Simulation summary

bilayer GaSe with parallel layers in the AbbA AbbA stacking, biaxial strain of -2%, stacking sequence read from the bottom up, capital letters denote anions by HSE06-D3(BJ) on r²SCAN+rVV10 geometries (remark: not checked against measurements; sensitive to the layer spacing, which this method didn't relax) -> relative stacking energy (AbbA BccB set to zero) 98.39 meV per unit cell